Computed values

Formula  Space group  System  Method  Remark  Result
wurtzite gallium(III) nitride  -  Nb_Ga defect  G0W0@r2SCAN + r2SCAN relaxation energies  less sure for a partly filled d or f shell; the host's gap may be too narrow; not converged with the cell's size; not checked against measurements  transition level above valence band (+2/+1) 2.54 eV
Si2H6 on the Ru/Si-terminated CsCl-type RuSi(110) surface  -  -  rev-vdW-DF2  this method missed its lab check on binding energies; an adsorbate has partly split  harmonic free energy of adsorption at 10 Pa (200 °C) -1.51 eV; harmonic free energy of adsorption at 10 Pa (300 °C) -1.24 eV; harmonic free energy of adsorption at 10 Pa (400 °C) -0.97 eV
cubic indium(III) arsenide (InAs)  F-43m, cubic  slip by 1/2[1-10] on the (111) plane, shuffle set, 3% tensile strain normal to the slip plane, including work against the constant normal stress  PBEsol on r2SCAN geometries  not checked against measurements  unstable stacking fault energy (relaxed only along the normal) 761 mJ/m²
second intermediate in the aqueous cleavage of the Si-Si bond of Si(BH3⁻)(SiH3)(OH)-SiH3 (a cluster model of silicon with boron) by OH⁻  -  3 further explicit waters, etchant at 1 mol/L, associative path; at this point: with the bond broken and a new group on the center  ωB97M-V/SMD//B3LYP-D4  continuum solvation is poor at so high a charge  intrinsic atomic orbital charge on the central Si 1.15 e; intrinsic atomic orbital charge on the leaving Si -0.29 e
perovskite-type BaTiO3  -  (001) film coherently strained to SrVO3, space group P4mm  r2SCAN+rVV10  not checked against measurements  strain energy relative to the stress-free cell 180.2 meV per formula unit; mean in-plane stress (positive if tensile) -10.6 GPa; imposed biaxial strain (positive if tensile) -4.68 %
Cl⁻ formation from gaseous AlF2Cl by electron-induced ion-pair dissociation, leaving AlF2⁺  -  -  ωB97M-V//ωB97X-D3(BJ)  not checked against measurements  thermochemical threshold energy at 0 K 10.03 eV
(201)[010] symmetric tilt GB in C11b-structure WSi2  -  -  LAK + Landauer transport  the same calculation in r2SCAN missed its lab check on pure metals' clean boundaries; a lower structure may exist; sensitive to the cell, as the crystal has few channels  specific resistance 6.04 fΩ m²; mean electron reflection probability 44.5 %; Landauer conductance per area 0.07368 ×10¹⁵ S/m²
trigonal yttrium oxyfluoride  -  C_F defect  DD-RSH-CAM  -  distance from the C atom to its nearest neighbour, O (charge +5) 1.26 Å; displacement of the C atom from the lattice site (charge +5) 1.25 Å; distance from the C atom to its nearest neighbour, O (charge +3) 1.28 Å; displacement of the C atom from the lattice site (charge +3) 0.42 Å; distance from the C atom to its nearest neighbour, O (charge +1) 1.33 Å; displacement of the C atom from the lattice site (charge +1) 0.58 Å